{"formula": "Si2H6S", "sg": "Pnn2", "xc": "HSE06", "calculated bandgap [eV]": 5.27}
{"formula": "Cl2Fe2O", "sg": "#70", "xc": "PBE+U", "maximum on-site magnetic moment [μB]": 3.32, "μ_0M_s [T]": 0.00, "E(lowest non-FM order) − E(FM) [meV per magnetic atom]": -57}